crystal & case & method & σin-plane, mean (+ tensile, − compressive) [GPa] \\
\hline
zinc-doped Hf₀.₅Zr₀.₅O₂, monoclinic P21/c polymorph, 3.12% cation-site substitution, 1.56% of O sites vacant as compensation & clamped to the polar phase's (001) plane at +2% biaxial strain, in its own lowest orientation, one quasi-random Zr16Hf15ZnO63 cell & r2SCAN+rVV10 & -0.1 \\